First-principles data

Within r2SCAN+rVV10, the band of the bend of OH bonded to Hf and Si (one mode per cell) at the reacting site after the step In-O-H* + HfCl4 → In-O-HfCl3* + HCl (earlier: InMe3 binds at O-H and loses Me as CH4, then H2O replaces the grafted group's Me with OH, releasing CH4 (twice)) on α-cristobalite SiO2(101) with 4.9 single silanols per nm² (1.6 nm² cell) (remark: not checked against measurements; the product may have lower forms) is found to have an I_IR per cell (E ⊥ surface) of 160 km/mol.